First-principles data

compound  symmetry  system  theory  result  lab value
rhombohedral AlF₃  -  -  GGA-PBE  mean electronic relative permittivity 1.938; long-wavelength refractive index (mean over directions) 1.392; birefringence (extraordinary less ordinary index) 0.001  refractive index = 1.38 (average index)
alpha-Hf(112̄0) surface  -  8.0 Å slab  GGA-PBE  surface energy 1.85 J/m²  -
Ta5NbC6  Pmmm  -  PET-OMAD-S (machine-learned potential)  energy of formation -0.68 eV per atom  -
Sn₂Ge₂TeSe₇  -  2D sheet  MACE-MPA-0 (machine-learned potential)  energy of formation -0.19 eV per atom  -
Bi₂SnGeO₇  Imma, #74  -  HSEsol  calculated band gap 3.61 eV  -
NaLi₂CuTiSe₄  P4̄2m, #111  -  GGA-PBE  static permittivity 6.9  -
BaSi(100) surface  Cmcm, #63  4.9 Å slab  GGA-PBEsol  work function 2.28 eV  -
Mg₂SnS₃(101̄0) surface  P3̄m1, #164  16.4 Å slab  r2SCAN meta-GGA  ionization potential 4.06 eV  -
Ag4Br3Cl  P-43m  -  GFN1-xTB (tight binding)  mean electron mass 0.74 electron masses  -
NiCo₂Ge₂  P3m1, #156  -  PET-OMat-S (machine-learned potential)  elastic constant C44 49.16 GPa  -
NaPtInPb  F-43m  (110) surface, 9.7 Å film  GGA-PBE  work function 2.67 eV  -
bcc Sr(001) surface  -  7.0 Å slab  r2SCAN meta-GGA  mean distance to the nearest neighbour 4.224 Å; distance between the film's outermost nuclei 5.015 Å; shortest distance between two atoms 4.224 Å  -
Al₄C₂SO  Pm, #6  -  GGA-PBEsol  volume 14.2 Å³ per atom  -
SiTe₂  P3̄m1, #164  2D sheet, 5-layer-thick film  r2SCAN+D3(BJ)  density of states within about 0.2 eV of the Fermi level 0.398 states/eV per atom  -
rock-salt ZnO  Fm-3m  (001) surface, 14.9 Å film  GGA-PBEsol  electron affinity 4.36 eV  ZnO (P63mc): electron affinity = 4.2 eV (approximate)
beta-quartz GeO₂  P6₂22, #180  -  GGA-PBEsol  density 3.526 g/cm³; mean distance to the nearest neighbour 1.736 Å; lattice constant a 5.381 Å; lattice constant c 5.897 Å; mean distance from Ge to its 4 nearest neighbours 1.736 Å  GeO2 (argutite, P42/mnm): density = 6.28 g/cm³ (from X-ray cell)